| crystal | system | theory | remark | result |
|---|---|---|---|---|
| Ti-substituted Pca2₁ ZrO2, 12.5% of cation sites | film constrained in plane to the (001) net of the polar phase, biaxially strained by -2%, own lowest-energy orientation, alloy modeled by one Zr28Ti4O64 SQS | DFT-PBEsol | not checked against measurements | ΔE relative to the polar Pca2_1 film -15.8 meV per formula unit |
| clean Ru(0001) surface | band of the antisymmetric C-H stretch of CH2 bonded to C and Zn (mixed with the antisymmetric C-H stretch of CH3 bonded to C; one mode per cell) at the reacting site before the step ZnEt* → Zn* + Et* (earlier: ZnEt2 dissociates at its bond to Et), 1.0 nm² per periodic cell | rev-vdW-DF2 | such values missed their lab check in r2SCAN+rVV10 | harmonic normal-mode frequency 2990 cm^-1 |